Q: What does r²SCAN+rVV10 give for the 5-cation-layer unsupported (101) slab of anatase TiO₂ (space group I41/amd) (bare) (remark: not checked against measurements; these methods wrongly put other TiO2 phases below rutile)?
A: The total energy minus that of the bulk rutile (P42/mnm) phase is 201.9 meV per cation and the energy of the parent bulk crystal relative to bulk rutile (P42/mnm) is -4.3 meV per cation.